Computed values

We ran HSE06 + Boltzmann transport with a constant mean free path on filled β-Mn-type Re2Mo3C (r²SCAN geometry) (remark: the same calculation in r2SCAN missed its lab check) and found that its apparent carrier density from the size of the mean Hall coefficient at 295 K is 6.75 ×10²² cm⁻³ and its Hall mobility at 295 K per nm of mean free path is 0.466 cm²/(V s).

When LaGaBi2 in P6/mmm (r2SCAN structure) is calculated with PBEsol + Boltzmann transport with a constant mean free path (remark: the same calculation in r2SCAN missed its lab check; without dispersion, so weakly bound layers or chains may lie too far apart; so anisotropic that a polycrystal's value can lie far from the mean), the apparent carrier density from the size of the mean Hall coefficient at 295 K is 1.13 ×10²² cm⁻³ and the Hall mobility at 295 K per nm of mean free path is 1.72 cm²/(V s).

When Nb4KO5F in #123 (r²SCAN geometry) is calculated with LAK + Boltzmann transport with a constant mean free path (remark: the same calculation in r2SCAN missed its lab check; so anisotropic that a polycrystal's value can lie far from the mean), the apparent carrier density from the size of the mean Hall coefficient at 295 K is 2.38 ×10²² cm⁻³ and the Hall mobility at 295 K per nm of mean free path is 0.676 cm²/(V s).

We ran r2SCAN with spin–orbit coupling + Boltzmann transport with a constant mean free path on Ni5LaP3 in #63 (r2SCAN-relaxed structure, a < c < b) (remark: the same calculation in r2SCAN missed its lab check) and found that its apparent carrier density from the size of the mean Hall coefficient at 295 K is 4.29 ×10²² cm⁻³ and its Hall mobility at 295 K per nm of mean free path is 0.780 cm²/(V s).

We ran LAK + Boltzmann transport with a constant mean free path on Mg2Cu3Si in P63/mmc (r2SCAN structure) (remark: the same calculation in r2SCAN missed its lab check; so anisotropic that a polycrystal's value can lie far from the mean) and found that its apparent carrier density from the size of the mean Hall coefficient at 295 K is 4.51 ×10²² cm⁻³ and its Hall mobility at 295 K per nm of mean free path is 0.946 cm²/(V s).

When Mo6SbS8 in R-3 (r2SCAN structure) is calculated with LAK + Boltzmann transport with a constant mean free path (remark: the same calculation in r2SCAN missed its lab check; so anisotropic that a polycrystal's value can lie far from the mean), the apparent carrier density from the size of the mean Hall coefficient at 295 K is 0.747 ×10²² cm⁻³ and the Hall mobility at 295 K per nm of mean free path is 1.90 cm²/(V s).

We ran HSE06 + Boltzmann transport with a constant mean free path on AlAu2Zr3 in #227 (r²SCAN geometry) (remark: the same calculation in r2SCAN missed its lab check) and found that its apparent carrier density from the size of the mean Hall coefficient at 295 K is 0.727 ×10²² cm⁻³ and its Hall mobility at 295 K per nm of mean free path is 2.63 cm²/(V s).

We ran PBEsol + Boltzmann transport with a constant mean free path on Pb2Li7 in #164 (r²SCAN geometry) (remark: the same calculation in r2SCAN missed its lab check; so anisotropic that a polycrystal's value can lie far from the mean) and found that its apparent carrier density from the size of the mean Hall coefficient at 295 K is 0.686 ×10²² cm⁻³ and its Hall mobility at 295 K per nm of mean free path is 3.77 cm²/(V s).